Simulation summary

## BaCrF₆ (barium chromium fluoride) (#225), spins parallel
optPBE-vdW results
calculated band gap: 0.00 eV

## intermetallic BaCd₂Pd (#63)
r²SCAN results
calculated band gap: 0.00 eV

## Mg4ZnHgAs4 (P3m1), -1.5% uniaxial strain along [0001]
HSE results
calculated band gap: 0.63 eV

## Rb₂MnCl₆ (rubidium manganese chloride) (#225), spins parallel
HSE06+SOC results
calculated band gap: 2.06 eV